- the reaction Rh(acac)3* → Rh(CH3C(O)CHC(CH2)O)(acac)2* + H* on Rh(111) precovered with 7.6 H per nm², 1.57 nm² cell, acac: acetylacetonate: harmonic transition-state theory on RPBE//rev-vdW-DF2 (remark: any barrier to entering the layer is left out; may be too fast, as any rise to the separated fragments isn't counted) log10 of the unblocked reaction probability per gas-surface encounter at 300 °C (no blocking by the layer) -31.8
- α-cristobalite SiO2 (101) with a trimethylsiloxy grafting density of 2.4 nm⁻² and a surface OH density of 2.4 nm⁻², O atom (in C5H2F6O2; bonded to H and C; donating an H bond to O) of reacted hexafluoroacetylacetone (enol) (turned into C6H5F6O2 (with CH3 from the slab, on Si)), adsorption density 0.61 nm⁻²: HSE06 ΔSCF on r2SCAN+rVV10 geometries (remark: not checked against measurements; one of several forms of this termination; other products may be lower) core-level O 1s binding-energy shift (relative to O bonded to H and C in gaseous Hhfac) -2.15 eV
- β-SiC, substitutional Ni impurity at the C site, defect conc. 1E20/cm³, charge 0: PBEsol (partly with r2SCAN force constants) + T-matrix and Boltzmann transport (remark: the same calculation in r2SCAN missed its lab check; may not be converged in the phonon mesh; from a small supercell, whose images affect the defect strongly; the force constants are rough) κL (300 K, boundary MFP 20 nm) 25.4 W/(m·K), κL (300 K, boundary MFP 100 nm) 47.0 W/(m·K), κL (300 K, boundary MFP 1000 nm) 63.8 W/(m·K)
- alpha-Al2O3 (R-3c, No. 167), substitutional Ce impurity at the Al site, direction-averaged, q = +1, n_def = 1e20 cm⁻³, carrier-phonon scattering not included: PBEsol (partly with r2SCAN force constants) + T-matrix and Boltzmann transport (remark: the same calculation in r2SCAN missed its lab check on dopants that give free carriers; the defect's scattering is probably a little low; may not be converged in the phonon mesh) suppression of the phonon thermal conductivity at 300 K 34 %, additional thermal resistivity at 300 K 14 m K/kW
- interstitial carbon impurity at the [001]-axis Σ5 (310) symmetric tilt boundary in Cu3Au-type Al3Sc, areal solute density 0.95 atoms/nm²: GGA-PBEsol (remark: not checked against measurements) E_seg (best site, relative to the matching site in bulk Al3Sc, negative if bound) -0.82 eV
- gas-phase dissociative electron attachment e⁻ + Mg(OH)(OtBu) → Mg(OH) + OtBu⁻: PBE0-D3(BJ)//ωB97X-D3(BJ) (remark: not checked against measurements) reaction threshold energy from thermochemistry at 0 K 2.20 eV
- isolated system of one neutral krypton atom and one neutral antimony atom, lowest-energy state found, classical scattering from the repulsive branch, Kr incident on Sb at rest, as a function of laboratory energy: scalar-relativistic r2SCAN (remark: not checked against measurements) Sn(E = 169 eV) 438 eV Å², Sn(E = 506 eV) 802 eV Å², Sn(E = 1688 eV) 1470 eV Å², Sn(E = 5065 eV) 2310 eV Å²
- gas-phase reaction GaCl2(NEtMe) → GaCl2(NHMe) + C2H4: ωB97M(2)//PBE0-D3(BJ) (remark: not checked against measurements) reaction enthalpy change, ΔH_rxn (298 K) 82.8 kJ/mol
- the gas-phase dissociation AlCl(NH2)⁻ → AlCl⁻ + NH2: ωB97M-V//ωB97X-D3(BJ) (remark: not checked against measurements) fragmentation energy at 0 K 4.08 eV
- homonuclear pair of neutral calcium atoms in isolation, state: lowest found, energy reference: free atoms: scalar-relativistic r2SCAN (remark: not checked against measurements) interatomic potential at 0.2 Å 7782.3 eV, interatomic potential at 0.25 Å 5001.1 eV, interatomic potential at 0.3 Å 3302.8 eV, interatomic potential at 0.35 Å 2265.2 eV, interatomic potential at 0.4 Å 1610.9 eV, interatomic potential at 0.45 Å 1176.8 eV
- amorphous oxide of In and Ga in the atomic ratio 1:1, O atom (bonded to 3 In and 1 Ga; 3.38 Å from the defect) at interstitial H (charge -1; as H on metal; nearest metals Ga at 1.7 Å, In at 2.0 Å, In at 2.7 Å, Ga at 3.0 Å and In at 3.6 Å): r²SCAN (remark: such values missed their lab check; a learned potential made the glass; usually not the lowest form at this charge) ¹⁷O C_Q -1.01 MHz, asymmetry parameter of the nuclear quadrupole interaction 0.70
- a-InGaZnO4 (6.9 OH/nm²), surface O atom (bonded to 2 H and 2 Zn; donating an H bond to F, donating an H bond to O; 0.1 Å below the adsorbate-free surface's top heavy atom) beside intact adsorbed MoF6, adsorption density 0.86 nm⁻²: PBEsol ΔSCF on r2SCAN+rVV10 geometries (remark: its lab check passed, but had no case like this; one small patch, and a learned potential made the glass; the surface is metastable, as it has a lower form; at best metastable, as a reacted form is lower; a bond of the surface opens) BE(O 1s) relative to E_vac of the surface prior to adsorption (single-line experimental calibration) 538.30 eV, O 1s CLS relative to the substrate component 3.65 eV